Computed values

When SnGe2Se3 (P3m1) is calculated with r2SCAN+rVV10 and r2SCAN, the wavenumber of the most intense infrared band is 86 cm⁻¹, the intensity of the strongest IR band is 3226 km/mol, the total IR intensity is 4269 km/mol and the highest longitudinal-optic (LO) polar mode frequency is 202 cm⁻¹.
When tetragonal In₂S₃ is calculated with r²SCAN, the wavenumber of the most intense infrared band is 212 cm⁻¹, the intensity of the strongest IR band is 408 km/mol, the total IR intensity is 2070 km/mol and the highest longitudinal-optic (LO) polar mode frequency is 360 cm⁻¹.
We ran r²SCAN on SnS2 (Fd-3m) and found that its wavenumber of the most intense infrared band is 233 cm⁻¹, its intensity of the strongest IR band is 783 km/mol, its total IR intensity is 1095 km/mol and its highest longitudinal-optic (LO) polar mode frequency is 336 cm⁻¹.
We ran r2SCAN+U+rVV10 and HSE06 on AuCoF₆ (P-1, triclinic) and found that its wavenumber of the most intense infrared band is 680 cm⁻¹, its intensity of the strongest IR band is 541 km/mol, its total IR intensity is 2124 km/mol and its highest longitudinal-optic (LO) polar mode frequency is 749 cm⁻¹.